Simulation summary

With PBEsol ΔSCF on r²SCAN geometries, we obtain for a Sn–Se defect pair (Sn_Ga–Se_As) in zinc-blende gallium arsenide (charge 0, atom: Se with 3 Ga at 2.46 Å and 1 Sn at 3.17 Å, part of the defect) (remark: such values missed their lab check, which had only other elements; one k-point can split like atoms by about 0.3 eV) a ΔE_B(Se 3d) relative to Se_As (q = +1) of -1.05 eV.